Calculated properties

## K2NaI3 in Immm, neutral K monovacancy, 30-atom host supercell, chemical potentials taken from the elemental phases
WC results
remark: doubtful: it includes the strain energy of another functional's geometry
defect formation energy: 4.32 eV

## Ba3CaMg in Cmcm, neutral Ba-on-Ca antisite, 30-atom cell, from the pure elements
HSE06 results
remark: doubtful: it includes the strain energy of another functional's geometry
defect formation energy: 0.22 eV

## BaPdSbO6 in P312, neutral Pd interstitial, 27-atom cell, from the pure elements
TM results
remark: doubtful: it includes the strain energy of another functional's geometry
defect formation energy: -2.22 eV

## CaPdZn11 in P-1, neutral Zn monovacancy (site 6 of 7), 26-atom host supercell, chemical potentials taken from the elemental phases
GGA-PBEsol results
defect formation energy: 0.95 eV

## Mg3ZnSn2O8 in Imm2, neutral Zn-on-Sn antisite, 28-atom cell, from the pure elements
LDA results
remark: doubtful: it includes the strain energy of another functional's geometry
defect formation energy: 4.63 eV

## Cu2GeSeTe2 in Cmc21, neutral Te monovacancy, 36-atom host supercell, chemical potentials taken from the elemental phases
r²SCAN results
defect formation energy: 1.32 eV

## La2FeNiGe4 in Amm2, neutral Ni vacancy, 32-atom cell, from the pure elements
r2SCAN+rVV10 results
defect formation energy: 1.07 eV

## YScCu in I4mm, neutral Sc monovacancy, 27-atom host supercell, chemical potentials taken from the elemental phases
PET-OMat-S (machine-learned potential) results
defect formation energy: 1.31 eV

## SrRuAlO6 in P312, neutral Sr interstitial, 27-atom cell, from the pure elements
MACE-MPA-0 (machine-learned potential) results
defect formation energy: -4.74 eV

## Ti2PdN in P63/mmc, neutral N monovacancy, 32-atom host supercell, chemical potentials taken from the elemental phases
HSE06 results
remark: doubtful: it includes the strain energy of another functional's geometry
defect formation energy: 4.17 eV

## Ta2V3Ni in R-3m, neutral V vacancy, 24-atom cell, from the pure elements
r²SCAN results
defect formation energy: 2.51 eV

## AgAl in P21/m, neutral Ne at an interstitial site, Ag-rich case, periodic cell with 32 atoms
SCAN+rVV10 results
remark: doubtful: it includes the strain energy of another functional's geometry
defect formation energy: 3.98 eV

## Ga2AlB2As5 in R3m, neutral As monovacancy (next to 3 Al and 1 Ga), 30-atom host supercell, chemical potentials taken from the elemental phases
HSE06 results
remark: doubtful: it includes the strain energy of another functional's geometry
defect formation energy: 3.08 eV

## Mg5LaY2 in I4/mmm, neutral B at an interstitial site, 40-atom host supercell, chemical potentials taken from the elemental phases
rMS-RPBEl results
remark: doubtful: it includes the strain energy of another functional's geometry
defect formation energy: 0.31 eV

## Ti8C4NO3 in R-3m, neutral O monovacancy, 32-atom host supercell, chemical potentials taken from the elemental phases
SevenNet-0 (machine-learned potential) results
defect formation energy: 4.46 eV

## Mg5VO6 in C2/m, neutral Mg monovacancy (site 1 of 3), 36-atom host supercell, chemical potentials taken from the elemental phases
GGA-PBEsol results
defect formation energy: 1.21 eV

## InGa2N2As in Imm2, neutral Ga monovacancy (next to 2 N), 30-atom host supercell, chemical potentials taken from the elemental phases
r2SCAN+SOC results
remark: doubtful: it includes the strain energy of another functional's geometry
defect formation energy: 0.67 eV

## TaCu2Al in P4mm, neutral Al monovacancy, 32-atom host supercell, chemical potentials taken from the elemental phases
r²SCAN results
defect formation energy: 2.89 eV

## InCr3VTe8 in R3m, neutral Te monovacancy (next to 3 Cr), 26-atom host supercell, chemical potentials taken from the elemental phases
vdW-DF2 results
remark: doubtful: it includes the strain energy of another functional's geometry
defect formation energy: 1.69 eV

## TiNbZn4 in F-43m, neutral Ti-on-Nb antisite defect, 24-atom host supercell, chemical potentials taken from the elemental phases
GAM results
remark: doubtful: it includes the strain energy of another functional's geometry
defect formation energy: -0.11 eV

## Ga8P3As2Sb3 in P3m1, neutral Sb-on-P antisite (site 3 of 3), 48-atom cell, from the pure elements
GGA-PBEsol results
defect formation energy: 0.45 eV

## TiCo2Pt in P4/mmm, neutral Co-on-Pt antisite defect, 32-atom host supercell, chemical potentials taken from the elemental phases
r²SCAN results
remark: doubtful: the cells may be in different spin or electronic states, so their differences needn't come from the stated change
defect formation energy: -0.93 eV

## In3Ga4AlSb8 in Cm, neutral Ga monovacancy (site 4 of 4), 48-atom host supercell, chemical potentials taken from the elemental phases
r2SCAN+rVV10 results
remark: doubtful: it includes the strain energy of another functional's geometry
defect formation energy: 2.61 eV

## Li2MgTiO4 in I-4m2, neutral Li interstitial, 40-atom cell, from the pure elements
LDA results
remark: doubtful: it includes the strain energy of another functional's geometry
defect formation energy: -0.07 eV